- Sc₂ZnN (scandium zinc nitride) [Cmcm, No. 63]: r²SCAN mean atomic volume 15 Å^3/atom